Calculated properties

compound & case & method & remark & pre-reaction adsorption energy (negative = favorable) [eV] \\
\hline
(0001)-oriented β-Si3N4 covered by NH2 and NH species at respective areal densities of 6.0 and 6.0 per nm² & etch step (*N)2(*NH)GeF + HCl(g) → (*N)2GeClF···*NH2 (HCl adding across the Ge-N back bond (to *NH); Ge in place of the reacting Si atom), lateral cell size: 1.50 nm² & HSE06-D3(BJ)//r2SCAN+rVV10 with a ωB97M-V cluster correction & not checked against measurements; a proton is already shared or passed in the adsorbed state & -1.00 \\